Computed values

- surface reaction CH₃NC(CH₃)O_ads → CH₃C(O)NCH₂_ads + H_ads on single-crystal Ru(101̄5): harmonic transition-state theory on rev-vdW-DF2 (remark: this method missed its lab check on barriers) log10 of the rate constant of the forward reaction in s⁻¹ at 200 °C 6.1, log10 of the rate constant of the forward reaction in s⁻¹ at 300 °C 7.3, log10 of the rate constant of the forward reaction in s⁻¹ at 400 °C 8.1, log₁₀(k_−1/s⁻¹), reverse step, per site with θ = 1 for each reacting adsorbate, T = 300 °C 5.8
- dissociation step *Mo(CH₃)Cl₃ → *MoCl₃ + *CH₃ on the (111) facet of Mo: harmonic transition-state theory on optB88-vdW//rev-vdW-DF2 (remark: the same calculation in rev-vdW-DF2 missed its lab check on barriers; only an estimate, as no saddle converged; further bonds break past the saddle) log10 of the rate constant of the forward reaction in s⁻¹ at 200 °C 13.0, log10 of the rate constant of the forward reaction in s⁻¹ at 300 °C 13.1, log10 of the rate constant of the forward reaction in s⁻¹ at 400 °C 13.1, log₁₀(k_−1/s⁻¹), reverse step, per site with θ = 1 for each reacting adsorbate, T = 300 °C 7.0